DFT results

Within r2SCAN on r2SCAN+rVV10 geometries, the adsorbed product of the step Si-H* + Mo(NtBu)2(NMe2)2 → Si-Mo(NtBu)2(NMe2)* + HNMe2 on (2×1)-reconstructed Si(100) surface with each dimer atom capped by one H (adsorbed at a surface density of 0.85 × 10¹⁴ per cm²) (remark: the product may have lower forms) is found to have a change in the vacuum energy level from the adsorbate-free to the adsorbate-covered surface of -0.89 eV.